r2SCAN, from the optical spectrum run on BaCaNb2O6 (Pmn2_1, no. 31) finished: plasma frequency of the conduction electrons = 4.33 eV
r2SCAN+rVV10 run on MgCd3Se4(110) surface (P-43m, no. 215) finished: surface energy γ = 0.52 J/m^2
r²SCAN run on Tl2GaGe2Si2BO12 (C2/c, no. 15) finished: atomic volume = 14.5 Å^3/atom
HSE run on RbOsO4 (I41/a) finished: theoretical band gap Eg = 1.80 eV
Boltzmann equation in the hybrid HSE06+D3 run on WSi4As2P4 (P-6m2, no. 187), temperature: 300 finished: HSE06-BTE ⟨κl⟩ at 300 K = 71.95 W/mK, lowest directional lattice thermal conductivity at 300 K from the Boltzmann transport equation with HSE06 = 2.22 W/mK, HSE06 Boltzmann-transport lattice thermal conductivity anisotropy (highest/lowest direction) at 300 K = 48.08, mean frequency-normalised phonon linewidth at 300 K from HSE06 Boltzmann transport = 0.23 %, HSE06 BTE fraction of phonon thermal conductivity arising from intermode tunneling at 300 K = 0.04 %
AMSET without the carriers' screening of phonons (r2SCAN's bands fitted to HSE06's, with spin-orbit coupling) run on Sn2TeSe (Pmc2_1, no. 26), temperature: 900, bands: hse06, carriers: electrons, doping: 19 finished: Fröhlich scattering fraction for electrons in the impurity-free crystal at 900 K = 78 %, Fröhlich scattering rate for electrons in the pristine material at 900 K = 134.7 per ps, AMSET thermopower at n = 10¹⁹ cm⁻³ and T = 900 K = -430 μV K⁻¹
a photodiode's simulation (drift-diffusion, with HSE06's gap and AMSET on r2SCAN's bands) run on RuTeSe (P2_13, no. 198), wavelength: 670, thickness: 2500, diameter: 30, bias: 5, gap: HSE06, bands: semilocal finished: photodiode cut-off frequency = 4.57 GHz, quantum efficiency at a wavelength of 670 nm = 90 %, bandwidth-efficiency product (BEP) = 4.11 GHz, saturation photocurrent per unit area = 1296.6 A/cm²
r²SCAN run on Re7Ir (P-3m1, no. 164) finished: bulk modulus B0 = 392 GPa